With DFT (r2SCAN), we obtain for a neutral O vacancy (V_O) in cubic zinc peroxide (O-rich limit) an E_f (unrelaxed) of 1.41 eV and a total moment difference (final − initial) of 0.0 μ_B.
With r²SCAN+rVV10, we obtain for a neutral Mg vacancy (V_Mg) in spinel Y2MgSe4 (Mg-rich limit) an E_f (unrelaxed) of 5.56 eV and a total moment difference (final − initial) of 0.0 μ_B.
With DFT (r2SCAN), we obtain for a neutral Ni vacancy (V_Ni) in orthorhombic nickel germanide (Ni-rich limit) an E_f (unrelaxed) of 1.49 eV and a total moment difference (final − initial) of 0.0 μ_B.
With DFT (r2SCAN), we obtain for a neutral Te vacancy (Vac_Te) in V3Te4 (space group #12) (4i, frac. coords. 0.11 0 0.45, μ_Te at the Te-rich limit) an E_f (unrelaxed) of 2.79 eV and a total moment difference (final − initial) of 1.9 μ_B.